Computed values

crystal, case, method, remark, total energy referenced to the bulk rutile structure (space group P42/mnm) [meV per cation]
2-cation-layer free-standing (001) slab of α-PbO2-structured TiO2 (Pbcn), "indexed on a 4.5 × 5.5 × 4.9 Å cell, bare", LDA on r2SCAN+rVV10 geometries, "not checked against measurements; the film left that phase as it relaxed, and what it became depends on the search; these methods wrongly put other TiO2 phases below rutile", 960.7